Pb3Sr5O8 in Imm2, no. 44; rev-vdW-DF2; harmonic mean of the directional hole effective masses 0.299 m₀
Ni2Pd4Ge2Si(010) surface in Amm2, no. 38, t_film = 10.9 Å; r2SCAN; density of states N(E) averaged over approximately EF ± 0.2 eV 0.372 states/eV per atom